Simulation summary

crystal & system & method & remark & result \\
\hline
Fe-substituted m-phase Hf$_{0.5}$Zr$_{0.5}$O$_2$ (P21/c) with a Fe cation fraction of 6.25% and a compensating O-vacancy fraction of 1.56% & zero external stress, random alloy modelled by one Hf$_{15}$Zr$_{15}$Fe$_2$O$_{63}$ SQS & DFT-PBEsol & - & mean static relative permittivity at constant strain 20.0; lowest principal low-frequency permittivity at constant strain, electronic plus ionic 16.9; intermediate principal value of the clamped static dielectric tensor 20.7; highest principal static k value at fixed strain 22.3 \\
Ge-doped monoclinic ZrO$_2$ (P21/c) with 25% of cation sites substituted & zero external stress, random alloy modelled by one Zr$_{24}$Ge$_8$O$_{64}$ SQS & DFT-PBEsol & the monoclinic phase is strongly distorted & mean static relative permittivity at constant strain 23.6; lowest principal low-frequency permittivity at constant strain, electronic plus ionic 17.2; intermediate principal value of the clamped static dielectric tensor 21.7; highest principal static k value at fixed strain 32.0 \\
Be-substituted m-phase Hf$_{0.5}$Zr$_{0.5}$O$_2$ (P21/c) with a Be cation fraction of 3.12% and a compensating O-vacancy fraction of 1.56% & in-plane lattice fixed to the polar phase's (111) plane at -2% biaxial strain, most stable orientation of this phase, one Zr$_{16}$Hf$_{15}$BeO$_{63}$ special quasirandom structure & DFT-r2SCAN & not checked against measurements; the monoclinic phase is strongly distorted & mean static relative permittivity at constant strain 22.4; strain-clamped static permittivity along the film normal, long axis at ~55° and twofold axis at ~55° to the normal, normal within its acute angle 22.4; ε$_∞$ (mean) 4.65; lowest principal low-frequency permittivity at constant strain, electronic plus ionic 16.5; intermediate principal value of the clamped static dielectric tensor 21.8; highest principal static k value at fixed strain 28.8 \\
(Al + F)-doped rutile TiO$_2$ (8-f.u. cell, 1 Ti replaced with Al, 1 O replaced with F) & lowest-energy configuration found, (101) film epitaxially strained to RuO$_2$, space group P1, ideal rutile axes, single domain at 0 K and constant strain & r2SCAN+rVV10 with PBEsol's Born charges and ε∞ & this method missed its lab check; for one orientation of the dopants; undoped rutile TiO2 comes out much too soft & avg. static dielectric constant κ 85.7; static dielectric constant perpendicular to the film 94.8; static κ along the a axis 83.0; static dielectric tensor component ε$_{bb}$ 70.5; c-axis static dielectric constant 104 \\
Nd-substituted m-phase HfO$_2$ (P21/c) with a Nd cation fraction of 18.8% and a compensating O-vacancy fraction of 4.69% & zero external stress, random alloy modelled by one Hf$_{26}$Nd$_6$O$_{61}$ SQS & DFT (LDA) & - & mean static relative permittivity at constant strain 18.4; lowest principal low-frequency permittivity at constant strain, electronic plus ionic 16.2; intermediate principal value of the clamped static dielectric tensor 18.5; highest principal static k value at fixed strain 20.6 \\
Ga-doped tetragonal (P42/nmc) Hf$_{0.5}$Zr$_{0.5}$O$_2$ with Ga on 6.25% of cation sites and compensating vacancies on 1.56% of O sites & in-plane lattice fixed to the polar phase's (111) plane at -2% biaxial strain, most stable orientation of this phase, one Hf$_{15}$Zr$_{15}$Ga$_2$O$_{63}$ special quasirandom structure & DFT-r2SCAN & the same calculation in r2SCAN+rVV10 missed its lab check; the tetragonal cell is distorted, and is tetragonal only on average; the cell is held, and may deform if free & mean static relative permittivity at constant strain 29.4; static κ normal to the film at fixed strain, fourfold axis about 55° off the film normal 24.0; lowest principal low-frequency permittivity at constant strain, electronic plus ionic 18.0; intermediate principal value of the clamped static dielectric tensor 26.3; highest principal static k value at fixed strain 44.0 \\
Ca-substituted rutile TiO$_2$ (12-f.u. supercell, 1 Ca_Ti, 1 oxygen vacancy) & lowest arrangement found, stress-free, space group Pm, the ideal rutile cell's axes a ≤ b, single domain at 0 K and fixed strain & DFT (LDA) & the same calculation in r2SCAN+rVV10 missed its lab check; the rutile cell is partly reconstructed; the rutile cell can't hold a distortion that may lower it; functionals disagree on whether it's polar; the cell is polar, so this may be a frozen ferroelectric's response; undoped rutile TiO2 comes out much too soft & avg. static dielectric constant κ 144; static κ along the a axis 118; static dielectric tensor component ε$_{bb}$ 118; c-axis static dielectric constant 197 \\
rutile TiO$_2$ with 2 Ti replaced by Ga and 2 by Sb in a supercell of 8 formula units & lowest arrangement found, stress-free, space group Cmmm, the ideal rutile cell's axes a ≤ b, single domain at 0 K and fixed strain & DFT-PBEsol & the same calculation in r2SCAN+rVV10 missed its lab check; undoped rutile TiO2 comes out much too soft & avg. static dielectric constant κ 57.8; static κ along the a axis 27.4; static dielectric tensor component ε$_{bb}$ 27.4; c-axis static dielectric constant 119 \\
monoclinic P21/c Hf$_{0.5}$Zr$_{0.5}$O$_2$ with 6.25% Ge substitution on the cation sublattice and 1.56% uncompensated vacancies on the O sublattice & zero external stress, random alloy modelled by one Hf$_{15}$Zr$_{15}$Ge$_2$O$_{63}$ SQS & DFT-HSE06 & not checked against measurements & mean static relative permittivity at constant strain 18.0; ε$_∞$ (mean) 4.41; lowest principal low-frequency permittivity at constant strain, electronic plus ionic 15.8; intermediate principal value of the clamped static dielectric tensor 18.4; highest principal static k value at fixed strain 19.9 \\
8-formula-unit SrTiO$_3$ perovskite supercell with 4 Ca substituted for Sr & one quasi-random cell, (110) film at +2% biaxial strain, space group P1, pseudocubic axes a ≤ b, single domain at 0 K and fixed strain & DFT (LDA) & the same calculation in r2SCAN+rVV10 missed its lab check; the perovskite cell's tilts and polarity may come from its cation order; for one orientation of the dopants; the cell is polar, so this may be a frozen ferroelectric's response; omits the quantum motion that keeps real SrTiO3 non-polar & avg. static dielectric constant κ 174; static dielectric constant perpendicular to the film 97.6; static κ along the a axis 153; static dielectric tensor component ε$_{bb}$ 49.6; c-axis static dielectric constant 321 \\
rutile TiO2 with 2 La for Ti and 1 O vacancy in 8 formula units & lowest arrangement found, (001) film at +2% biaxial strain, space group P1, the ideal rutile cell's axes a ≤ b, single domain at 0 K and fixed strain & DFT (LDA) & the same calculation in r2SCAN+rVV10 missed its lab check; the rutile cell is partly reconstructed; undoped rutile TiO2 comes out much too soft & avg. static dielectric constant κ 27.7; static dielectric constant perpendicular to the film 30.5; static κ along the a axis 25.6; static dielectric tensor component ε$_{bb}$ 26.8; c-axis static dielectric constant 30.7 \\
C-doped monoclinic HfO$_2$ (P21/c) with 3.12% of cation sites substituted & zero external stress, random alloy modelled by one Hf$_{31}$CO$_{64}$ SQS & r2SCAN+rVV10 & - & mean static relative permittivity at constant strain 16.6; lowest principal low-frequency permittivity at constant strain, electronic plus ionic 14.2; intermediate principal value of the clamped static dielectric tensor 17.3; highest principal static k value at fixed strain 18.3 \\
HfO$_2$ in the polar orthorhombic Pca2_1 phase & (101) epitaxial film, in-plane biaxial strain -2% & DFT-PBEsol & not checked against measurements & mean static relative permittivity at constant strain 21.2; film k value (static, out-of-plane, fixed strain) 21.8; ε$_∞$ (mean) 5.15; clamped static relative permittivity along a (long axis) 19.4; ε$_{22}$^S (static) 22.3; ε$_{cc}$(0) at fixed strain, c being the polar axis 22.0 \\
Hf$_{0.5}$Zr$_{0.5}$O$_2$:Sc,Ta (3.12 and 3.12 cat%, respectively) in the monoclinic P21/c phase & zero external stress, random alloy modelled by one Hf$_{15}$Zr$_{15}$ScTaO$_{64}$ SQS & DFT (LDA) & - & mean static relative permittivity at constant strain 18.7; lowest principal low-frequency permittivity at constant strain, electronic plus ionic 15.2; intermediate principal value of the clamped static dielectric tensor 19.4; highest principal static k value at fixed strain 21.4 \\
Pb-substituted m-phase ZrO$_2$ (P21/c) with a Pb cation fraction of 3.12% and a compensating O-vacancy fraction of 1.56% & zero external stress, random alloy modelled by one Zr$_{31}$PbO$_{63}$ SQS & r2SCAN+rVV10 & - & mean static relative permittivity at constant strain 20.4; lowest principal low-frequency permittivity at constant strain, electronic plus ionic 16.8; intermediate principal value of the clamped static dielectric tensor 21.6; highest principal static k value at fixed strain 22.8 \\
polar o-HfO$_2$ with 3.12% of the cations replaced by Pb and 1.56% of the O sites left vacant as compensation & zero external stress, random alloy modelled by one Hf$_{31}$PbO$_{63}$ SQS & r2SCAN+rVV10 & - & mean static relative permittivity at constant strain 21.5; clamped static relative permittivity along a (long axis) 19.4; ε$_{22}$^S (static) 22.6; ε$_{cc}$(0) at fixed strain, c being the polar axis 22.4 \\